Calculated properties

| formula | space group | case | method | ⁶⁹Ga quadrupole coupling constant [MHz] | net spin within the atom's Voronoi cell [electrons] |
|---|---|---|---|---|---|
| beta-Ga<sub>2</sub>O<sub>3</sub> | C2/m, no. 12 | Zn–Mg defect pair (ZnGa–MgGa), charge -1, spin 1/2, on the Ga site with 4 O at a mean 1.84 Å and the Ga site with 6 O at a mean 2.00 Å, about C1 symmetry, nucleus: Ga with 6 O at 1.94 to 2.10 Å, 3.4 Å from the atom with the most spin | r2SCAN on HSE06 geometries | -12.9 | -0.002 |
| wurtzite GaN | P6<sub>3</sub>mc, no. 186 | vacancy–S defect pair (VN–SN), charge +1, spin 1/2, about C1 symmetry, nucleus: Ga with 2 N at 1.95 Å, 1 S at 2.34 Å and 1 Ga at 2.62 Å, 3.16 Å from the atom with the most spin | DD-PBE0 on HSE06 geometries | 37.5 | 0.146 |